{"compound": "CdSrO2", "space_group": "R-3m", "method": "HSE06", "calculated direct band gap [eV]": 3.542}